Simulation summary

When SnO2 (P42/mnm) is measured, the band gap is 3.6 eV (n-type).
Q: What does hybrid DFT (HSE06) give for rutile SnO2 [#136] (+2.4% uniaxial strain along [100])?
A: The calculated Eg (direct) is 2.822 eV.

Q: What does DFT (PBEsol) give for KAl2BiO6 [#146] (at 8 GPa)?
A: The calculated Eg (direct) is 0.397 eV.

Q: What does evGW@r2SCAN give for ordered In0.6Ga0.4P0.4Sb0.6 [#5]?
A: The calculated Eg (direct) is 0.877 eV.

Q: What does rVV10 give for Zn2SnSe4 [#82]?
A: The calculated Eg (direct) is 0.510 eV.

Q: What does HISS give for ordered Hg0.4Cd0.6S0.8Se0.2 [#160] (+1% biaxial strain in the (0001) plane)?
A: The calculated Eg (direct) is 1.155 eV, the E(ε) − E(0) is 1.667 meV atom⁻¹ and the mean biaxial stress (tension positive) is 1.027 GPa.

Q: What does DFT (r2SCAN) give for Ga2AlN2P [Imm2] (+0.8% biaxial strain in the (001) plane)?
A: The calculated Eg (direct) is 0.732 eV.

Q: What does hybrid DFT (HSE06) give for KCuO [#139]?
A: The calculated Eg (direct) is 2.864 eV.

Task: estimate the HISS result for double perovskite LiLa2NbO6 (-1% biaxial strain in the (001) plane).
Answer: calculated Eg (direct) 5.953 eV

Q: What does DD-r2SCANH give for Sr2Ca4TeSe5 [#5]?
A: The calculated Eg (direct) is 4.047 eV.

Task: estimate the hybrid DFT (HSE06) result for YSbO2F2 [#115].
Answer: calculated Eg (direct) 3.667 eV and median of the energy distribution of optical transitions 7.899 eV

Task: estimate the hybrid DFT (HSE06) result for BaSn2Te3 [#15].
Answer: calculated Eg (direct) 1.646 eV

Task: estimate the optB88-vdW result for Ba3Sr4O7 [#71] (-3.6% uniaxial strain along [001], other dimensions held).
Answer: calculated Eg (direct) 2.467 eV

Q: What does M06-HF give for NaRhTe2 [#166]?
A: The calculated Eg (direct) is 5.852 eV.

Task: estimate the DD-RSH-CAM result for AgAlSiO4 [#82].
Answer: calculated Eg (direct) 7.297 eV

Task: estimate the optB88-vdW result for CdGe2O5 [#15].
Answer: calculated Eg (direct) 1.725 eV

Q: What does DD-RSH-CAM give for NaCd2AlS4 [#121]?
A: The calculated Eg (direct) is 3.844 eV.